Crystal, Space group, System, Theory, Remark, Result, experiment
Pa3Cs4O10, "I4/mmm, no. 139", calculated at 300 K, DFT (r2SCAN), "metallic, and in good metals electrons carry most of the heat; the lattice part leaves out scattering by electrons, so may be too high", a-axis lattice thermal conductivity of a single 100 nm grain 3.4 W/(m K); b-axis κph within one 100 nm crystallite 3.4 W/(m K); lattice thermal conductivity along the c axis within a single 100 nm grain 0.65 W/(m K), -
InAg7, "Fm-3m, no. 225", -, DFT (r2SCAN), -, highest lattice vibrational frequency 165 cm^-1; average phonon frequency ⟨ω⟩ 101 cm^-1; Debye temperature from the mean phonon frequency 195 K; widest gap in the phonon density of states 0 cm^-1; E_ZPE 18.9 meV per atom; isochoric specific heat capacity (298 K) 0.224 J/g·K, -
Zn2MoO7Te, "P2_1, no. 4", -, DFT (r2SCAN), signs depend on the cell's orientation, NLO coefficient d16 -0.93 pm/V; NLO coefficient d14 0.59 pm/V; NLO coefficient d23 -0.42 pm/V; NLO coefficient d22 -0.41 pm/V, -
diamond cubic Si, Fd-3m, Si 2p3/2 core level, hybrid DFT (HSE06), -, VBM-referenced binding energy (BE) 98.82 eV, -
BaZr2F10, C2/c, holes, HSE06 + spin-orbit coupling, "The holes are so heavy that they may hop rather than move in bands, which the calculation assumes", S at carrier concentration 1e+18 cm⁻³ and T = 900 K 881 uV/K; S at carrier concentration 1e+19 cm⁻³ and T = 900 K 683 uV/K; S at carrier concentration 1e+20 cm⁻³ and T = 900 K 484 uV/K; S at carrier concentration 1e+21 cm⁻³ and T = 900 K 288 uV/K, -
TaFeNi2O6, "R3, no. 146", -, r2SCAN+U, without LO-TO splitting, highest phonon wavenumber at q = 0 (without LO–TO splitting) 779 cm^-1, -
orthorhombic Y3Ge5, -, calculated at 600 K, DFT (r2SCAN), -, median heat-carrier MFP 7.4 nm; median group speed of heat-conducting phonon modes 2.4 km/s; thermal-conductivity-weighted median phonon lifetime 3.1 ps, -
VCa3N3, "Cmcm, no. 63", -, HSE06 + spin-orbit coupling, -, S_undoped(900 K) -232 uV/K, -
CuLaBaTe2Se, "Cmcm, no. 63", electron carriers, HSE06 + spin-orbit coupling, -, S at carrier concentration 1e+18 cm⁻³ and T = 600 K -492 uV/K; S at carrier concentration 1e+19 cm⁻³ and T = 600 K -296 uV/K; S at carrier concentration 1e+20 cm⁻³ and T = 600 K -123 uV/K, -
FeS2O6, "P-1, no. 2", -, r2SCAN+U and HSE06, -, static dielectric constant 5.9, -
ZnBa2P2, "Cmc2_1, no. 36", -, r2SCAN+rVV10 and r2SCAN, -, longitudinal piezoelectric e constant maximised over direction 0.52 C/m²; largest longitudinal piezoelectric charge coefficient 23.8 pC/N; maximum shear piezoelectric coefficient d 42.5 pC/N; hydrostatic charge coefficient dh (absolute value) 1.3 pC/N; max. longitudinal piezo voltage constant g 140 mV m/N; largest electromechanical coupling k_t² 2.8 %, -
La2Ba2Se5, "Cmce, no. 64", calculated at 300 K, r2SCAN+rVV10, -, cubic force at classical thermal amplitudes (% of harmonic) 17; 4ph percentage of the scattering rate of heat-carrying modes 7; percentage contribution of tunneling to thermal conductivity 15, -
Ru4Sr4O11, "P1, no. 1", -, DFT (r2SCAN), -, averaged Sr self-IFC 98 N/m; averaged Ru self-IFC 377 N/m; averaged O self-IFC 158 N/m, -
ScRbO2, "R-3m, no. 166", p-type transport, r2SCAN + spin-orbit coupling, -, S at carrier concentration 1e+18 cm⁻³ and T = 300 K 767 uV/K; S at carrier concentration 1e+19 cm⁻³ and T = 300 K 568 uV/K; S at carrier concentration 1e+20 cm⁻³ and T = 300 K 372 uV/K; S at carrier concentration 1e+21 cm⁻³ and T = 300 K 188 uV/K, -
SnAg2SrSe2S2, "C2, no. 5", -, r2SCAN+rVV10 and r2SCAN, -, peak center of the strongest Raman line 217 cm^-1; strongest Raman peak area as % of total spectral area 40; absolute Raman efficiency of the dominant peak 6800 ×10⁻⁹ per cm per sr; combined scattering efficiency of all Raman-active modes 17000 ×10⁻⁹ per cm per sr; average electronic permittivity εel 6.98, -
La2CaSe4, "P2/m, no. 10", calculated at 600 K, r2SCAN+rVV10, -, phonon frequency below which 50% of the heat is carried 45 cm^-1; phonon frequency below which 90% of the heat is carried 105 cm^-1, -
melilite-type Be2Sm2GeO7, -, -, DFT (r2SCAN), -, wavenumber of the most intense infrared band 906 cm^-1; absolute infrared intensity of the most intense band 1312 km/mol; total intensity of the IR-active modes 9022 km/mol; highest polar longitudinal optical phonon frequency 1014 cm^-1, -
B1 CdO, -, -, DFT (r2SCAN), -, average phonon frequency ⟨ω⟩ 228 cm^-1; Debye temperature from the mean phonon frequency 438 K; widest gap in the phonon density of states 10 cm^-1; E_ZPE 42.5 meV per atom; isochoric specific heat capacity (298 K) 0.345 J/g·K, Debye temperature = 450 K
SnBa3S5, "I4/mcm, no. 140", -, r2SCAN+rVV10, has imaginary modes; without LO-TO splitting, highest phonon wavenumber at q = 0 (without LO–TO splitting) 399 cm^-1, -
γ-Zn3P2O8, -, electron carriers, r2SCAN + spin-orbit coupling, -, S at carrier concentration 1e+18 cm⁻³ and T = 900 K -532 uV/K; S at carrier concentration 1e+19 cm⁻³ and T = 900 K -336 uV/K; S at carrier concentration 1e+20 cm⁻³ and T = 900 K -154 uV/K, -
SiS2-type BeBr2, -, -, r2SCAN+rVV10, -, enthalpy of formation -1.14 eV/atom, formation enthalpy = -355.6 kJ/mol (298 K)
PdCs2I6, "I4/mmm, no. 139", -, r2SCAN+rVV10, has imaginary modes, "largest imaginary phonon frequency -16 cm^-1; highest lattice vibrational frequency 210 cm^-1; ωLO,max at Γ 210 cm^-1", -
In2BaO4, "Pnma, no. 62", electron carriers, r2SCAN + spin-orbit coupling, -, maximum S²σ/τ at 300 K 2.1 ×10¹⁰ W/(m K² s); maximum S²σ/τ at 600 K 6.2 ×10¹⁰ W/(m K² s); maximum S²σ/τ at 900 K 12 ×10¹⁰ W/(m K² s), -
Cr2MnNa2Se6, "C2/m, no. 12", calculated at 300 K, DFT (r2SCAN), -, cubic force at classical thermal amplitudes (% of harmonic) 19; 4ph percentage of the scattering rate of heat-carrying modes 11; percentage contribution of tunneling to thermal conductivity 7, -